Simulation summary

Q: What does DFT (r2SCAN) give for Bi2GeO5 in Cmc21?
A: The G-modulus is 45 GPa and the modulus of elasticity in tension is 110 GPa.

Q: What does r2SCAN+rVV10 give for BiSb3S6 in P21/m?
A: The G-modulus is 12 GPa and the modulus of elasticity in tension is 31 GPa.